Calculated properties

Formula, Symmetry, Case, Functional, Remark, Result
RuSi, Pm-3m, "Ar trapped at a vacancy of Ru, Ar next to 8 Si and 6 Ru", DFT (r2SCAN), -, Ar Bader charge -0.28 e; Ar Bader volume 13.5 Å^3
added argon atom in amorphous Ta2N, -, "in one cell, at the most stable site, with nearby atoms Ta 2.65, Ta 2.84, N 2.88, N 2.89, Ta 2.93, N 3.02, Ta 3.10, Ta 3.13, Ta 3.23 Å away", DFT (r2SCAN), "a most stable site has a host atom moved to another place, and a lower one may have been missed; a learned potential made the glass", q_Bader(Ar) -0.16 e; approximate partial atomic volume of argon 24.4 Å^3; max. host atom displacement (N moves most) 3.07 Å
glassy GeO2, -, "one Ar atom, at one cell's bottleneck, in a ring of 11 Ge and 11 O atoms, centred 1.79 Å from the nearest atom of the undisturbed glass, closest contact Ar to O 2.65 Å, at the transition state", r2SCAN+rVV10, a learned potential made the glass, q_Bader(Ar) 0.00 e; maximum displacement d_max of any glass atom 1.33 Å; glass-network distortion energy ΔE_dist 1.05 eV